Simulation summary

1. monoclinic lead actinium manganese oxide (PbAc2MnO6) (space group P21/c): HSE06 largest atomic moment 2.69 μB, magnetisation 0.00 T, lead of parallel spins over the best other order -5 meV per magnetic atom